Computed values

| Formula | Case | Functional | Result |
|---|---|---|---|
| gaseous NbF5(py) | py: pyridine | PBE0-D3(BJ) | minimum Nb-F distance from the central atom to a ligand 1.845 angstrom; maximum centre–ligand Nb–F bond distance 1.872 angstrom; central-atom-to-ligand Nb-N distance 2.320 angstrom; intrinsic atomic orbital charge on the central Nb 2.15 e; Q_Bader of the central Nb 3.13 e |
| gaseous NbF5(C2H4) | name: (ethylene)pentafluoroniobium | ωB97X-D3(BJ) | minimum Nb–F distance between central atom and ligand 1.827 angstrom; longest center-to-ligand Nb–F distance 1.863 angstrom; Nb–C distance (center to ligand) 2.869 angstrom; smallest C2H4-Nb-F angle 76 degrees; largest C2H4-Nb-F angle 180 degrees; narrowest F–Nb–F angle 88 ° |
| gaseous NbF4(hmds) | hmds: bis(trimethylsilyl)amido | PBE0-D3(BJ) | minimum Nb-F distance from the central atom to a ligand 1.859 angstrom; maximum centre–ligand Nb–F bond distance 1.887 angstrom; central-atom-to-ligand Nb-N distance 1.905 angstrom; intrinsic atomic orbital charge on the central Nb 2.03 e; Q_Bader of the central Nb 2.96 e |
| gaseous NbF5⁺ | doublet, cation of: niobium pentafluoride | ωB97X-D3(BJ) | minimum Nb–F distance between central atom and ligand 1.784 angstrom; longest center-to-ligand Nb–F distance 2.650 angstrom; narrowest F–Nb–F angle 71 °; largest fluorine–niobium–fluorine bond angle 177 ° |
| gaseous NbF4Cl | name: chlorotetrafluoroniobium | ωB97X-D3(BJ) | minimum Nb–F distance between central atom and ligand 1.835 angstrom; longest center-to-ligand Nb–F distance 1.864 angstrom; Nb–Cl separation 2.250 angstrom; smallest chlorine–niobium–fluorine angle 95 °; maximum Cl-Nb-F angle 117 °; narrowest F–Nb–F angle 88 ° |